r2SCAN+rVV10 gives Cr1 Sn1 Te2 [R-3m] a magnetization M of 1.01 μB/atom.

r2SCAN gives strontium cyanamide [P6_3/mmc] a magnetization M of 0.00 μB/atom.

r2SCAN gives Zr2AlN [P63/mmc] a magnetization M of 0.00 μB/atom.

r2SCAN gives Ba2FeWO8 [I-4] a magnetization M of 0.00 μB/atom.